Computed values

PBEsol+DMFT run on CoMnS₃ [No. 11], (010) surface plane, 9.8 Å film finished: largest long-lived d-shell local moment in the paramagnetic state = 2.101 μ_B, highest instantaneous on-site magnetic moment of the d electrons = 2.660 μ_B
PBEsol+DMFT run on Ta5Nb2C7 [R-3m], B substituting for C (site 2 of 4), 14.3% B finished: largest long-lived d-shell local moment in the paramagnetic state = 0.079 μ_B, highest instantaneous on-site magnetic moment of the d electrons = 1.659 μ_B
PBEsol+DMFT run on PtPdGe [P4/nmm] finished: largest long-lived d-shell local moment in the paramagnetic state = 0.000 μ_B, highest instantaneous on-site magnetic moment of the d electrons = 0.723 μ_B, quasiparticle mass renormalization = 1.008
PBEsol+DMFT run on spinel GeCu2O4 [I41/amd], Co substituting for Cu, 1 in 8 (remark: not the ground state) finished: largest long-lived d-shell local moment in the paramagnetic state = 2.869 μ_B, highest instantaneous on-site magnetic moment of the d electrons = 2.893 μ_B
PBEsol+DMFT run on Heusler MnCo2Si [Fm-3m], Au substituting for Si, 1 in 8 finished: largest long-lived d-shell local moment in the paramagnetic state = 3.391 μ_B, highest instantaneous on-site magnetic moment of the d electrons = 3.575 μ_B
PBEsol+DMFT run on FeNi6Ga [P4/mmm] finished: largest long-lived d-shell local moment in the paramagnetic state = 2.532 μ_B, highest instantaneous on-site magnetic moment of the d electrons = 2.762 μ_B
PBEsol+DMFT run on Mn₂Co₃Ge [No. 65] finished: largest long-lived d-shell local moment in the paramagnetic state = 3.517 μ_B, highest instantaneous on-site magnetic moment of the d electrons = 3.684 μ_B
PBEsol+DMFT run on TiSnS2Se2 [P-3m1], Al substituting for Ti, 1 in 4 finished: largest long-lived d-shell local moment in the paramagnetic state = 0.000 μ_B, highest instantaneous on-site magnetic moment of the d electrons = 1.370 μ_B
PBEsol+DMFT run on TiMnRhGe [No. 216], (110) surface plane, 6.3 Å film finished: largest long-lived d-shell local moment in the paramagnetic state = 2.918 μ_B, highest instantaneous on-site magnetic moment of the d electrons = 3.221 μ_B
PBEsol+DMFT run on FeMnAl2 [P4/mmm], Ni substituting for Fe, 1 in 8 (remark: doubtful: the result may owe much to the strain of another method's geometry) finished: largest long-lived d-shell local moment in the paramagnetic state = 2.769 μ_B, highest instantaneous on-site magnetic moment of the d electrons = 3.092 μ_B
PBEsol+DMFT run on SrVNiAs₂ [No. 119], neutral missing vanadium atom, 25-atom cell finished: largest long-lived d-shell local moment in the paramagnetic state = 0.508 μ_B, highest instantaneous on-site magnetic moment of the d electrons = 1.993 μ_B
PBEsol+DMFT run on Sr₂Mn₂SnO₈ [No. 12], (110) surface plane, 5.2 Å film finished: largest long-lived d-shell local moment in the paramagnetic state = 2.898 μ_B, highest instantaneous on-site magnetic moment of the d electrons = 3.112 μ_B